Simulation summary

Crystal; Symmetry; Method; Result
CoZnGe; Imm2; r²SCAN; cell volume per atom 13.9 Å3/atom
pyrite-type platinum(IV) oxide; -; r²SCAN; magnetization M 0.00 μB/atom